Simulation summary

anatase TiO2 (I41/amd) with a 6.25% Ge fraction on the Ti sublattice (1.8×10²¹ cm⁻³) (periodic charge-neutral doping, pristine r2SCAN lattice constants, SOC not included) was studied in HSE06 on r2SCAN geometries (remark: this method missed its lab check), where its calculated shift in bandgap energy from the undoped to the doped crystal (host-like band edges) equals 0.069 eV.